First-principles data

| formula | case | theory | remark | log10 of the Ru(0001)/HfO$_{2}$ uptake rate ratio at 250 °C | log10 of the Ru(0001)/HfO$_{2}$ uptake rate ratio at 350 °C |
|---|---|---|---|---|---|
| pair of bare Ru(0001) and, as its reference, amorphous HfO$_{2}$ with 6.7 OH/nm² | initial uptake of (ethylcyclopentadienyl)(pyrrolyl)ruthenium with no inhibitor, precursor at 10 Pa | transition-state theory on rev-vdW-DF2//r2SCAN+rVV10 (no better than guessing on published processes) | this method missed its lab check on sticking probabilities; first steps on ideal surfaces, not a film's selectivity; one patch of a glass that a learned potential made; this approach missed its lab check on selectivity; uptake on HfO2 may be too high; uptake on Ru(0001) may be too high | 7.1 | 6.7 |